orthorhombic ordered Ge0.5Si3.5C [Imm2, orthorhombic], +0.75% shear deformation between [010] and [001] by HSE12s => DOS within ~0.2 eV of E_F 0.043 states/eV per atom, strain energy E_s 0.315 meV per atom, τ 0.863 GPa
TaRuCo2 [P4/mmm], +2.4% uniaxial strain along [100], other dimensions held by GGA-PBEsol => DOS within ~0.2 eV of E_F 1.067 states/eV per atom, average Fermi velocity 3.118 10⁵ m/s, strain energy E_s 8.558 meV per atom, tension-positive uniaxial stress 9.070 GPa
potarite (HgPd) by rSCAN => DOS within ~0.2 eV of E_F 0.262 states/eV per atom, average Fermi velocity 10.21 10⁵ m/s
tetragonal BiNiPd6 [P4/mmm, tetragonal] by WC => DOS within ~0.2 eV of E_F 1.403 states/eV per atom, spin polarization near the Fermi level -45.72 %, largest atomic spin magnetic moment 0.780 μ_B
tetragonal MoNb5 [P4/mmm, tetragonal], +3.6% shear deformation between [001] and [110] by GGA-PBEsol => DOS within ~0.2 eV of E_F 1.151 states/eV per atom, strain energy E_s 2.607 meV per atom, τ 1.289 GPa
hexagonal C2GaGeTa4 [P-6m2, hexagonal], lattice fixed to that of V4GaGeC2 by GGA-PBEsol => DOS within ~0.2 eV of E_F 0.286 states/eV per atom
cubic metallic lead [Pm-3n, cubic] by GGA-PBEsol (remark: doubtful: the k-mesh, or the interpolation on it, may be too coarse) => DOS within ~0.2 eV of E_F 0.638 states/eV per atom
orthorhombic AuBa2Ca [Pmmn, orthorhombic], biaxial ε_∥ = -2.4%, (100) plane by LAK => DOS within ~0.2 eV of E_F 1.098 states/eV per atom